Calculated properties

Compound & Symmetry & Functional & Remark & Enthalpy of mixing ΔH_mix from the Pnnm end members PtSi₂ and PdSi₂ [meV atom⁻¹] \\
\hline
PdPtSi₄ & Fdd2 & LAK & doubtful: it includes the strain energy of another functional's geometry & -1.188 \\
PdPt3Si8 & C2/m & PBEsol & - & -0.257 \\